GeLa4SnTe2 in No. 10 was studied in r²SCAN+rVV10, where its EFG Vzz (Sn) equals -2.41 ×10²¹ V/m², its electric field gradient asymmetry η at the tin nucleus equals 0.62, its EFG Vzz (Ge) equals 1.16 ×10²¹ V/m², its electric field gradient asymmetry η at the germanium nucleus equals 0.81, its Ge NQCC (absolute value) equals 5.50 MHz and its highest Ge NQR frequency equals 0.867 MHz.

Within r²SCAN+rVV10, C13H18N2O5 in No. 4 is found to have a me* along b of 6.3 m_e and an effective mass mn* for electrons 4° away from the c axis of 9.7 m_e.

Within r²SCAN+U, Co3TeO8 in P63mc is found to have a ΔHf of -1.05 eV/atom.

Within r²SCAN, V6MoRu5 in Cmmm is found to have a Drude plasma frequency of 4.93 eV, a vF,rms of 3.75 ×10⁵ m/s, a bulk resistivity × electron mean free path of 8.37 ×10⁻¹⁶ Ω m², an ωp,min of 4.72 eV, a maximum plasma frequency of 5.06 eV and a resistivity–mean free path product along the best axis of 7.95 ×10⁻¹⁶ Ω m².

Within r²SCAN, Ag12Au3Ga in No. 123 is found to have a lightness (L*) of 95, a CIE 1976 a* coordinate of -2, a yellowness (b*) of 7 and a chroma in the CIE L*a*b* colour space of 7.

Gd2Se5U in No. 62 was studied in r²SCAN, where its energy separation to the next valence band of the same spin equals 0.21 eV.

Within r²SCAN shifted to the HSE06 gap, In3S6Sc in No. 146 is found to have a theoretical excess of the optical onset over the energy gap of 0.16 eV, a photon energy at which the direct absorption coefficient reaches 10 μm⁻¹ of 2.88 eV, a direct optical absorption coefficient α at λ = 589 nm of 0.00 per μm and a maximum theoretical PV efficiency for a 0.5-micrometer-thick absorber (direct absorption only) of 11.9 %.

Within r²SCAN+rVV10, Gd2O5Te2Ti2 in No. 139 is found to have an average QTAIM atomic volume of Gd of 15.4 Å^3, an average QTAIM atomic volume of Ti of 7.7 Å^3, an average QTAIM atomic volume of O of 14.8 Å^3 and an average QTAIM atomic volume of Te of 37.7 Å^3.

Within r²SCAN+rVV10, NaSb2Te6Tl3 in No. 12 is found to have a DOS at the Fermi level (SOC included) of 0.42 per eV per atom.

Within r²SCAN+rVV10, C8H13N3O5 in No. 4 is found to have an atomic volume of 8.4 Å³ per atom.

O7OsY3 in No. 20 was studied in r²SCAN, where its mean atoms-in-molecules (AIM) charge on Y equals 2.26 e, its mean atoms-in-molecules (AIM) charge on Os equals 2.39 e and its mean atoms-in-molecules (AIM) charge on O equals -1.31 e.

Within r²SCAN+rVV10, Na3PaSe4 in No. 65 is found to have an energy separation between the two highest valence bands of 0.14 eV.